ordered Ga₀.₇₅Al₀.₂₅P₀.₂₅As₀.₇₅ in Pmm2, (001) in-plane biaxial strain of +0.5%
functional: SevenNet-0 (machine-learned potential)
energy relative to the unstrained structure: 0.338 meV/atom
average of the two in-plane principal stresses (tension taken as positive): 0.470 GPa

ordered In₀.₅Ga₀.₂₅Al₀.₂₅P in Pm
functional: GGA-PBEsol
atomic volume: 22.8 Å³/atom

MgCd2ZnO4 in P3m1
functional: r²SCAN
heat of formation: -1.66 eV atom⁻¹

Mg2PbSnTe4 in Pmm2
functional: GGA-PBEsol
remark: doubtful
low-frequency dielectric constant: 76.4